DFT results

PuLiRbO$_3$ (P2$_1$/m, #11)
functional: r2SCAN
V/N: 17 Å³ per atom